Calculated properties

We ran PBEsol on the (10-10) surface of Mg3Ag2Ga4Al2 in P-3m1 (7.6 Å film) and found that its surface energy is 1.07 J/m2.